Task: estimate the HSE06 result for TaNaKRbSe4 (space group I-4, no. 82).
Answer: calculated band gap 3.0 eV

Q: What does r2SCAN give for ordered Sn0.5Ge0.5O2 (space group Pmmm, no. 47) (+4.5% axial strain in the [100] direction) (remark: without LO-TO splitting)?
A: The top optical phonon is 857 cm-1.